DFT results

ZrTi2Nb2N5 (P-6m2) by DFT (r2SCAN) → density ρ 7.00 g/cm3, energy relative to competing phases 37 meV atom⁻¹, cohesive energy (E_coh) 6.85 eV/atom, density of states at the Fermi level 0.36 per eV per atom
InAlSnO5 (P-1) by r²SCAN+rVV10 → average volume per atom 12.2 Å3/atom
NaGaSn (P63mc) by r²SCAN+rVV10 → magnetization M 0.00 μ_B/atom
CsV3Se2S (P21/m) by r²SCAN+D4 → ΔE_f -1.07 eV/atom